First-principles data

rhombohedral Zr₂Al₄C₅ [R3̄m, no. 166], point defect P_C (next to 5 Al), with 5% phosphorus; hybrid DFT (HSE06); DOS within ~0.4 eV of EF 0.072 states/eV per atom
trigonal PtZr₆Sb₂ [P31m, no. 157], point defect In_Sb, 1 of 12 replaced; DFT (LDA) (remark: doubtful: it includes the strain energy of another functional's geometry); energy of substitution 1.44 eV